monoclinic Sc$_{4}$AlInN$_{6}$ [No. 12], neutral nitrogen monovacancy (site 1 of 2), 48-atom cell by r2SCAN → average outward movement of the atoms coordinating the defect site 0.069 angstrom, displacement d$_{max}$ of the most displaced host atom 0.245 angstrom
trigonal TaWMo$_{2}$N$_{4}$ [No. 156] by PBE → density of states within about 0.4 eV of the Fermi energy 0.342 states/eV per atom
D03 AlV$_{3}$ by PBEsol → density of states within about 0.4 eV of the Fermi energy 1.148 states/eV per atom
orthorhombic Hf$_{3}$NbO$_{8}$ [No. 25], neutral fluorine in an interstitial position, 24-atom cell by PBE (remark: doubtful) → density of states within about 0.4 eV of the Fermi energy 0.167 states/eV per atom
4H-SiC, neutral silicon self-interstitial, 32-atom cell, C-rich by PBE → formation energy 9.98 eV
monoclinic W$_{3}$Te$_{5}$S [No. 8] by rev-vdW-DF2 → electron effective mass m* 1.11 m0
1T-TiSe$_{2}$ by r²SCAN+D3(BJ)-ATM → density of states within about 0.4 eV of the Fermi energy 0.233 states/eV per atom
MgCdZn2O4 [Pm], F substituting for O (next to 1 Cd, 2 Mg and 1 Zn), 6.25% F by revPBE+D3 → calculated width of the largest electronic gap close to E$_{F}$ 0.791 eV, calculated HOMO-LUMO energy gap ΔE$_{HL}$ 0.000 eV